Simulation summary

Crystal  Symmetry  System  Method  Result
MnCo<sub>4</sub> (1 1 0)  I4/m  film thickness 11.6 Å  HSE12  density of states within about 0.2 eV of the Fermi energy 0.156 states/eV per atom; spin polarization near E<sub>F</sub> 36.22 %; largest on-site spin moment 4.035 Bohr magnetons
Rb<sub>2</sub>SnBr<sub>2</sub>Cl<sub>4</sub>  I4/mmm  -  hybrid DFT (HSE06)  electron effective mass m* 0.49 m0